| compound | symmetry | theory | remark | result |
|---|---|---|---|---|
| Fe3Rh | No. 221 | PET-OMat-S (machine-learned potential) | not the ground state | G_VRH 64.00 GPa; modulus of elasticity (Hill average) 153.5 GPa; elastic stiffness c11 117.6 GPa; elastic stiffness c12 68.88 GPa; elastic stiffness c44 119.4 GPa; Poisson's ratio (Hill) 0.199 |
| SrLaCu2P2 | No. 164 | PET-OMAD-S (machine-learned potential) | - | G_VRH 49.68 GPa; modulus of elasticity (Hill average) 123.4 GPa; elastic stiffness c11 159.8 GPa; elastic stiffness c12 33.16 GPa; elastic stiffness c13 57.59 GPa; elastic stiffness c33 106.0 GPa |
| Mg5S2SeTe2 | No. 160 | PET-OMat-S (machine-learned potential) | - | G_VRH 14.42 GPa; modulus of elasticity (Hill average) 38.79 GPa; elastic stiffness c11 62.47 GPa; elastic stiffness c12 33.07 GPa; elastic stiffness c13 28.48 GPa; elastic stiffness c33 71.05 GPa |
| CdIn2GeO6 | No. 148 | PET-MAD-S 1.6 (machine-learned potential) | - | G_VRH 73.69 GPa; modulus of elasticity (Hill average) 190.6 GPa; elastic stiffness c11 299.1 GPa; elastic stiffness c12 136.6 GPa; elastic stiffness c13 71.95 GPa; elastic stiffness c33 243.8 GPa |
| Hf2PtNiGe2 | No. 160 | MACE-MPA-0 (machine-learned potential) | - | G_VRH 61.42 GPa; modulus of elasticity (Hill average) 163.4 GPa; elastic stiffness c11 245.3 GPa; elastic stiffness c12 121.2 GPa; elastic stiffness c13 109.8 GPa; elastic stiffness c33 268.8 GPa |
| In2GaAl3Sb6 | P3m1 | PET-OMat-S (machine-learned potential) | - | G_VRH 23.09 GPa; modulus of elasticity (Hill average) 58.80 GPa; elastic stiffness c11 76.12 GPa; elastic stiffness c12 31.96 GPa; elastic stiffness c13 20.02 GPa; elastic stiffness c33 92.67 GPa |
| RhPdZnGa | No. 216 | MACE-MPA-0 (machine-learned potential) | - | G_VRH 41.45 GPa; modulus of elasticity (Hill average) 114.5 GPa; elastic stiffness c11 183.0 GPa; elastic stiffness c12 148.0 GPa; elastic stiffness c44 72.81 GPa; Poisson's ratio (Hill) 0.381 |
| Fr2Li2ZnCuPo4 | No. 21 | PET-MAD-S 1.6 (machine-learned potential) | - | G_VRH 15.76 GPa; modulus of elasticity (Hill average) 38.47 GPa; maximum phonon frequency at Γ (simulation cell) 354.3 cm-1; energy relative to the composition-weighted average of FrLiZnPo2 and FrLiCuPo2 in their I-4m2 forms -9.587 meV/atom; Poisson's ratio (Hill) 0.221; longitudinal wave speed cL in a polycrystal 2.503 km/s |
| NaHfS2 | No. 166 | PET-MAD-S 1.6 (machine-learned potential) | - | G_VRH 38.13 GPa; modulus of elasticity (Hill average) 94.93 GPa; elastic stiffness c11 132.4 GPa; elastic stiffness c12 34.27 GPa; elastic stiffness c13 36.13 GPa; elastic stiffness c33 89.09 GPa |
| Ag2Cd2I3Cl3 | No. 8 | GGA-PBEsol | - | G_VRH 5.78 GPa; modulus of elasticity (Hill average) 15.94 GPa; maximum phonon frequency at Γ (simulation cell) 193.7 cm-1; energy relative to the composition-weighted average of AgCdCl3 and AgCdI3 in their C2/m forms 27.08 meV/atom; Poisson's ratio (Hill) 0.380; longitudinal wave speed cL in a polycrystal 2.377 km/s |
| HgZn3Se3Te | No. 160 | PET-OMAD-S (machine-learned potential) | - | G_VRH 21.75 GPa; modulus of elasticity (Hill average) 57.63 GPa; elastic stiffness c11 87.04 GPa; elastic stiffness c12 39.07 GPa; elastic stiffness c13 35.17 GPa; elastic stiffness c33 102.0 GPa |
| K2InBiI4Br2 | No. 1 | PET-OMat-S (machine-learned potential) | - | G_VRH 3.76 GPa; modulus of elasticity (Hill average) 10.10 GPa; maximum phonon frequency at Γ (simulation cell) 127.2 cm-1; energy relative to the composition-weighted average of K2InBiBr6 and K2InBiI6 in their R3 forms 4.363 meV/atom; Poisson's ratio (Hill) 0.342; longitudinal wave speed cL in a polycrystal 2.018 km/s |
| Cd2Mg3ZnO6 | No. 1 | MACE-MPA-0 (machine-learned potential) | - | G_VRH 33.69 GPa; modulus of elasticity (Hill average) 90.69 GPa; Poisson's ratio (Hill) 0.346; longitudinal wave speed cL in a polycrystal 5.544 km/s; transverse sound velocity vt of the polycrystalline aggregate 2.691 km/s; θD^el 376.6 K |
| ZrNi4Au | F-43m | PET-OMat-S (machine-learned potential) | - | G_VRH 87.71 GPa; modulus of elasticity (Hill average) 226.9 GPa; elastic stiffness c11 282.0 GPa; elastic stiffness c12 133.4 GPa; elastic stiffness c44 97.96 GPa; Poisson's ratio (Hill) 0.293 |
| PdRhIn2 | P4/mmm | PET-OMat-S (machine-learned potential) | - | G_VRH 35.72 GPa; modulus of elasticity (Hill average) 97.89 GPa; elastic stiffness c11 161.4 GPa; elastic stiffness c12 97.52 GPa; elastic stiffness c13 117.5 GPa; elastic stiffness c33 142.5 GPa |
| LuTeCl | No. 129 | SevenNet-l3i5 (machine-learned potential) | - | G_VRH 21.75 GPa; modulus of elasticity (Hill average) 59.10 GPa; elastic stiffness c11 84.43 GPa; elastic stiffness c12 68.28 GPa; elastic stiffness c13 50.13 GPa; elastic stiffness c33 124.0 GPa |
| Zn3Hg3Se2S4 | Cm | Stillinger-Weber (force field) | - | G_VRH 28.48 GPa; modulus of elasticity (Hill average) 75.60 GPa; Poisson's ratio (Hill) 0.328; longitudinal wave speed cL in a polycrystal 4.169 km/s; transverse sound velocity vt of the polycrystalline aggregate 2.111 km/s; θD^el 246.1 K |
| KNaOsO4 | No. 82 | MACE-MPA-0 (machine-learned potential) | doubtful: it relaxed to a cell whose proportions differ from the given one's by over 8% | G_VRH 2.93 GPa; modulus of elasticity (Hill average) 7.66 GPa; elastic stiffness c11 15.48 GPa; elastic stiffness c12 -3.52 GPa; elastic stiffness c13 4.99 GPa; elastic stiffness c33 22.39 GPa |
| Mn2FeCoAl8 | No. 139 | MACE-MPA-0 (machine-learned potential) | - | G_VRH 88.92 GPa; modulus of elasticity (Hill average) 221.2 GPa; maximum phonon frequency at Γ (simulation cell) 416.0 cm-1; energy relative to the composition-weighted average of MnFeAl4 and MnCoAl4 in their P4/mmm forms -6.578 meV/atom; Poisson's ratio (Hill) 0.244; longitudinal wave speed cL in a polycrystal 7.396 km/s |
| Ag2PbTe3 | No. 44 | PET-OMat-S (machine-learned potential) | - | G_VRH 7.96 GPa; modulus of elasticity (Hill average) 22.19 GPa; Poisson's ratio (Hill) 0.394; longitudinal wave speed cL in a polycrystal 2.695 km/s; transverse sound velocity vt of the polycrystalline aggregate 1.125 km/s; θD^el 115.3 K |
| TaTi2W3 | No. 123 | MACE-MPA-0 (machine-learned potential) | - | G_VRH 47.01 GPa; modulus of elasticity (Hill average) 129.5 GPa; elastic stiffness c11 257.3 GPa; elastic stiffness c12 137.0 GPa; elastic stiffness c13 139.9 GPa; elastic stiffness c33 235.8 GPa |
| HfZrO4 | Pmn21 | PET-OMAD-S (machine-learned potential) | - | G_VRH 85.15 GPa; modulus of elasticity (Hill average) 228.1 GPa; Poisson's ratio (Hill) 0.339; longitudinal wave speed cL in a polycrystal 6.103 km/s; transverse sound velocity vt of the polycrystalline aggregate 3.010 km/s; θD^el 469.7 K |
| CsAcSeS | No. 10 | GGA-PBEsol | - | G_VRH 18.45 GPa; modulus of elasticity (Hill average) 46.92 GPa; maximum phonon frequency at Γ (simulation cell) 214.7 cm-1; energy relative to the composition-weighted average of CsAcS2 and CsAcSe2 in their R-3m forms 8.139 meV/atom; Poisson's ratio (Hill) 0.271; longitudinal wave speed cL in a polycrystal 3.275 km/s |
| Cs2H2SSe | No. 6 | SevenNet-l3i5 (machine-learned potential) | doubtful: it relaxed to a cell whose proportions differ from the given one's by over 8% | G_VRH 4.34 GPa; modulus of elasticity (Hill average) 11.24 GPa; Poisson's ratio (Hill) 0.294; longitudinal wave speed cL in a polycrystal 2.204 km/s; transverse sound velocity vt of the polycrystalline aggregate 1.190 km/s; θD^el 121.8 K |